First-principles data

Within r2SCAN+rVV10, a Hf atom (in C12H14Hf; bonded to 10 C, and to O of the surface) of the adsorbed product of the step O-Hf(MeCp)2(OMe)* + H → O-Hf(MeCp)2* + MeOH (earlier: Hf(MeCp)2Me(OMe) binds at O-H and loses Me as CH4) on silanol-terminated SiO2 (α-cristobalite, (101) face) with 4.9 single ≡Si–OH sites per nm² (θ = 0.61 nm⁻²) (remark: the product may have lower forms) is found to have a distance from Hf to its nearest bonded C neighbour of 2.44 Å, a longest Hf-C bond distance of 2.53 Å, a Hf(adsorbate)-O(surface) bond distance of 2.02 Å and a vertical distance above the highest heavy atom of the adsorbate-free surface of 2.0 Å.